formula; case; theory; Si-N Wiberg bond order (bond to the leaving group); intrinsic atomic orbital charge on the central Si [e]; intrinsic atomic orbital charge on the leaving N [e]; Si-O Wiberg bond order (forming bond)
the first transition state in the aqueous cleavage of the Si-N bond of Si(NH2)3-N(SiH3)2 (a cluster model of silicon nitride) by H2O2 (keeping its O-O bond); "3 further explicit waters, etchant at 1 mol/L, associative path; at this point: Si-O forms"; ωB97M-V/SMD//B3LYP-D4; 0.75; 1.73; -1.32; 0.14